Formula & System & Functional & Remark & E_vac − E_F [eV] \\
\hline
ZrSeTe & freestanding sheet, two layers, parallel, Se over Se & DFT-LDA & doubtful & 5.17 \\
C & sheet, two layers, parallel, C over a hollow & DFT (PBEsol) & doubtful & 4.33 \\
PbSrPI & freestanding sheet, two layers, parallel, Pb over I & r2SCAN+rVV10 & doubtful & 6.29 \\
tantalum disulfide (TaS2) & freestanding sheet, two layers, parallel, S over a deeper S & r2SCAN meta-GGA & - & 5.14 \\
TiSe2 & sheet, two layers, parallel, Se over Ti & DFT-LDA & - & 5.55 \\
GeSb2S4 & sheet, two layers, parallel, S over Sb & DFT-LDA & doubtful & 4.87 \\
NbOS & freestanding sheet & optB86b-vdW & doubtful & 6.12 \\
silicon (Si) & freestanding sheet & r2SCAN+rVV10 & doubtful & 4.69 \\
cobalt ditelluride (CoTe2) & freestanding sheet, two layers, parallel, Te over Te & DFT-LDA & - & 5.02 \\
SnSTe & freestanding sheet, two layers, turned 180°, Te over S & r2SCAN+rVV10 & doubtful & 5.71 \\
Cd2AsBr & freestanding sheet, two layers, turned 180°, Cd over Cd & r2SCAN meta-GGA & doubtful & 4.61 \\
GeSSe & freestanding sheet, two layers, parallel, Se over Se & PBE+D3(BJ) & doubtful & 6.00 \\